Computed values

r2SCAN+rVV10 run on WS2 monolayer on a polar α-In2Se3 monolayer, √7×√7 on 2×2 cells, rotated by 19°, the polar layer strained to fit (remark: not checked against measurements) finished: biaxial strain of the α-In2Se3 layer = 4.23 %, magnitude of the electrostatic potential step across a lone α-In2Se3 layer on this lattice = 1.272 V, biaxial strain in the WS2 layer = 0.00 %